monoclinic platinum telluride (PtTe<sub>5</sub>) (P2/m) by PET-OMat-S (machine-learned potential) -> frequency of the lowest Γ-point optical mode (negative values denote imaginary frequencies) 42.15 cm⁻¹
BSi2P (I-42d) by vdW-DF3-opt1 (remark: without LO-TO splitting) -> highest phonon wavenumber at q = 0 (without LO–TO splitting) 755 cm⁻¹
ScInBiO2 (I4mm), -1.2% biaxial strain in the (001) plane by DFT (LDA) -> density of states within about 0.2 eV of the Fermi energy 0.227 states/eV per atom
trigonal Ta-V-Pd compound TaV<sub>2</sub>Pd<sub>9</sub> (P-3m1) by DFT (r2SCAN) -> ΔE<sub>f</sub> -0.36 eV per atom
monoclinic Ba<sub>2</sub>Sr<sub>2</sub>AsSbI<sub>2</sub> (P2/m) by MACE-MPA-0 (machine-learned potential) -> bulk elastic modulus 20 GPa
trigonal Cu-Ga compound Cu<sub>2</sub>Ga<sub>3</sub> (P-3m1), at the lattice parameters of Cu<sub>2</sub>Al<sub>3</sub> by hybrid DFT (HSE06) -> frequency of the lowest Γ-point optical mode (negative values denote imaginary frequencies) 94.02 cm⁻¹
Rb2NaCaF6 (Fm-3m) by hybrid DFT (HSE06) -> ΔE<sub>f</sub> -2.72 eV per atom
orthorhombic zinc zirconium oxide (Zn<sub>2</sub>ZrO<sub>4</sub>) (Imma) by PET-MAD-S 1.6 (machine-learned potential) -> cell volume per atom 11.8 Å3/atom
cubic Cu<sub>3</sub>SbSe<sub>4</sub> (P-43m) by DFT (PBEsol) (remark: without LO-TO splitting) -> highest phonon wavenumber at q = 0 (without LO–TO splitting) 203 cm⁻¹
Sr2ZnPbS4 (P2/m) by DFT (r2SCAN) -> cell volume per atom 25.0 Å3/atom
monoclinic In<sub>2</sub>GaPSb<sub>2</sub> (Cm) by MS2 (remark: doubtful: the gap is so narrow that the bands may be crossed or inverted) -> calculated energy band gap 0.14 eV
Y3Co2Ga (P4/mmm) by hybrid DFT (HSE06) -> frequency of the lowest Γ-point optical mode (negative values denote imaginary frequencies) 83.93 cm⁻¹
trigonal scandium indium nitride (Sc<sub>2</sub>InN<sub>3</sub>) (P-3m1), biaxially strained by -1.2% in the (0001) plane by PET-MAD-S 1.6 (machine-learned potential) -> cell volume per atom 11.5 Å3/atom
orthorhombic barium magnesium nitride (BaMgN<sub>12</sub>) (F222) by DFT (LDA) -> ΔE<sub>f</sub> -0.29 eV per atom
cubic rubidium cesium arsenide (RbCs<sub>2</sub>As) (Fm-3m) by SevenNet-l3i5 (machine-learned potential) -> bulk elastic modulus 10 GPa
CaPtH4 (Immm) by OFR2 -> cell volume per atom 10.5 Å3/atom
rhombohedral cesium rubidium gold phosphide (CsRb<sub>2</sub>Au<sub>3</sub>P<sub>2</sub>) (R-3m) by GW (G₀W₀@r2SCAN) -> calculated energy band gap 1.93 eV
rhombohedral La-Ni-Cu compound LaNiCu<sub>2</sub> (R3m) by hybrid DFT (HSE06) -> density of states within about 0.2 eV of the Fermi energy 0.398 states/eV per atom, average electron speed at the Fermi level 4.772 10⁵ m/s
tetragonal cadmium orthosilicate (I-42d), at the lattice parameters of Zn<sub>2</sub>SiO<sub>4</sub> by hybrid DFT (HSE06) -> calculated energy band gap 3.48 eV
trigonal ordered Mg<sub>0.5</sub>Zn<sub>0.5</sub>S (P3m1), uniaxial strain ∥ [1-100]: +2% by DFT (r2SCAN) -> calculated energy band gap 2.95 eV
triclinic As<sub>3</sub>PO<sub>4</sub>F<sub>4</sub> (P1) by rVV10 -> ρ<sub>calc</sub> 3.366 g/cm3, average distance from each atom to its closest neighbor 1.760 Å, lattice constant a 5.347 Å, b 6.230 Å, c 6.655 Å, mean separation ⟨d⟩ between arsenic and its 3 closest neighbors 1.830 Å
tetragonal Pt-Au compound Pt<sub>3</sub>Au (P4/mmm) by DFT (PBEsol) -> ΔE<sub>f</sub> 0.04 eV per atom
hexagonal SrCaNCl (P-6m2) by hybrid DFT (HSE06) -> calculated E<sub>g</sub>^dir 3.342 eV
trigonal tin platinum sulfide (SnPtS<sub>4</sub>) (P-3m1), uniaxial strain ∥ [1-100]: +3% by rev-vdW-DF2 -> E<sub>strain</sub> 7.357 meV per atom, axial stress under uniaxial loading (tensile positive) 3.848 GPa